{"formula": "the reaction H2O* → OH* + H* on Ru(0001)", "xc": "harmonic transition-state theory on optB88-vdW//rev-vdW-DF2", "remark": "the same calculation in rev-vdW-DF2 missed its lab check on barriers", "log10 of the forward rate constant in s⁻¹ (200 °C)": 5.3, "log10 of the forward rate constant in s⁻¹ (300 °C)": 6.5, "log10 of the forward rate constant in s⁻¹ (400 °C)": 7.3, "log10 of the backward rate constant in s⁻¹ (300 °C, per site at unit coverages)": 2.4, "log10 of the reaction probability per collision from the gas (300 °C)": -3.5}
{"formula": "cyclo[C(CH₂CH₃)CHCH(O)CHCHCH]* → cyclo[C(CHCH₃)CHCH(O)CHCHCH]* + H* on Mo(111)", "xc": "harmonic transition-state theory on r2SCAN+rVV10//rev-vdW-DF2", "remark": "the same calculation in rev-vdW-DF2 missed its lab check on barriers", "log10 of the forward rate constant in s⁻¹ (200 °C)": 10.9, "log10 of the forward rate constant in s⁻¹ (300 °C)": 11.2, "log10 of the forward rate constant in s⁻¹ (400 °C)": 11.5, "log10 of the backward rate constant in s⁻¹ (300 °C, per site at unit coverages)": 6.9}